clean (001) surface of silicon with 2×1 periodicity, reaction SiH3Cl(g) → SiH2Cl* + H* (dissociative adsorption) at the two atoms of one dimer (bare Si and bare Si), cell cross-section 2.36 nm² parallel to the surface | r2SCAN+rVV10 | d(Si–Si) at the TS (bond formed): 2.67 Å | TS distance between the H and Si atoms that become bonded: 1.61 Å | TS bond length of the Si–H bond that is cleaved: 1.69 Å | lower bound on the TS imaginary frequency: 68 cm^-1